When Al7Te10 in R32 is calculated with DD-RSH-CAM with spin-orbit coupling, the computed excess of the least direct gap over the band gap by DD-RSH-CAM is 0.04 eV.
When WTeSe in P63mc is calculated with DD-RSH-CAM with spin-orbit coupling, the computed excess of the least direct gap over the band gap by DD-RSH-CAM is 0.30 eV.
When SrAl2ThO6 (strontium aluminum thorium oxide) in P4/mmm is calculated with DD-RSH-CAM with spin-orbit coupling, the computed excess of the least direct gap over the band gap by DD-RSH-CAM is 0.10 eV.
When Li2TaNbO6 in R3 is calculated with DD-RSH-CAM with spin-orbit coupling, the computed excess of the least direct gap over the band gap by DD-RSH-CAM is 0.07 eV.